DFT results

## amorphous Si3N4 with 4.3 NH2 and 4.3 NH per nm², reaction Mo(CO)6 → MoC6O6(NH2)* (in which the surface's Si-N bond parts, with what it took from the surface in brackets) at a full inhibitor layer of butanoic acid (bound by nPrCOOH + NH2* → C4H7O2* + NH3; 4.3 per nm²), 1.16 nm² cell
r²SCAN+rVV10 results
remark: an unconfirmed saddle; one patch of a glass that a learned potential made; the slab has a lower form
d(O–Si) of the reacting pair at the TS: 2.08 Å
d(C–N) of the reacting pair at the TS: 1.46 Å
d(Si–N) of the reacting pair at the TS: 2.03 Å